First-principles data

compound; symmetry; system; functional; remark; result
CaAl2Ge2; P-3m1; (10-11) surface, 6.5 Å film; GGA-PBE; -; electron affinity 4.11 eV
Sn2GeSi; R3m; (11-20) surface plane, H-capped slab of thickness 4.2 Å; r²SCAN; -; ionization potential 5.14 eV
TiN; -; point defect P_N, site fraction 1/16; PET-OMat-S (machine-learned potential); -; substitution energy 3.82 eV
Bi3SbTe6; Cm; ultrathin sheet, number of layers: 2; SevenNet-0+D3(BJ) (machine-learned potential); -; cleavage energy 0.43 J/m²
Mo4SeTe7; P3m1; In substituting for Mo (site 4 of 4), 1 in 12; WC; doubtful: it includes the strain energy of another functional's geometry; substitution energy 2.82 eV
Bi3SbS3Te3; Cm; (010) surface plane, 4.2 Å thick film; HSE06@PBE; -; calculated smallest direct gap 2.476 eV
phenacite-type Ge3N4; -; (0001) surface plane, 6.2 Å thick film; DFT-LDA; -; ionization potential 6.32 eV
CSi3; P3m1; (11-20) surface plane, 10.1 Å thick film; r2SCAN+rVV10; -; density of states within about 0.2 eV of the Fermi level 0.108 states/eV per atom
AuSb2; Pa-3; (001) surface, 10.0 Å film; GGA-PBEsol; -; work function 4.32 eV
Hg2PBr; R3m; (11-20) surface, 8.7 Å film; PBE+D3; -; calculated smallest direct gap 1.335 eV
Ga2Al2ZnCdO8; Imm2; -; DFT-LDA; -; volume 10.2 Å³ per atom
NbTiC2; R-3m; (10-10) surface plane, 5.4 Å thick film; r²SCAN; -; density of states within about 0.2 eV of the Fermi level 0.598 states/eV per atom
Cd2BeTe3; P3m1; point defect I_Te (next to 3 Be and 1 Cd), site fraction 1/12; PW91; doubtful: the moment doesn't fit the electron count, so bands are partly filled on this k-mesh; "net spin moment of the cell 0.778 μB; largest spin moment on one atom 0.201 μB"
MoWTa2; Immm; (010) surface plane, 4.6 Å thick film; EAM (force field); -; surface energy 2.18 J/m²
polar orthorhombic HfO2; Pca21; (100) surface plane, 10.5 Å thick film; PET-OMAD-S (machine-learned potential); doubtful: the cells may differ in a second way, such as a distortion that only some of them made, so their differences needn't come from the stated change; surface energy 1.48 J/m²
Sn3S2Se; P-3m1; neutral point defect Se_i, 24-atom host supercell; GGA-PBEsol; -; calculated gap between filled and empty levels 0.000 eV